Calculated properties

## monoclinic BiPO4 (space group P21/m)
r²SCAN results
shear modulus: 37 GPa
Young's modulus of elasticity: 92 GPa

## tetragonal Ba2HfO4 (space group I4/mmm)
r²SCAN results
shear modulus: 62 GPa
Young's modulus of elasticity: 159 GPa

## rhombohedral Li2Sc2CS2 (space group R-3m)
r²SCAN results
shear modulus: 64.5 GPa
Young's modulus of elasticity: 155 GPa

## hexagonal Zr4IrTe3 (space group P-6m2)
r²SCAN results
shear modulus: 54 GPa
Young's modulus of elasticity: 136 GPa

## Fe2BeSi (space group P4/nmm)
r²SCAN results
shear modulus: 108 GPa
Young's modulus of elasticity: 271 GPa

## SrThB4C4 (space group P4/m), no spin
r²SCAN results
shear modulus: 123 GPa
Young's modulus of elasticity: 297 GPa

## tetragonal Mn2CrO6 (space group P42/mnm)
GGA-PBE results
shear modulus: 111 GPa
Young's modulus of elasticity: 285 GPa

## rhombohedral LaB3O6 (space group R3)
GGA-PBE results
shear modulus: 94 GPa
Young's modulus of elasticity: 234 GPa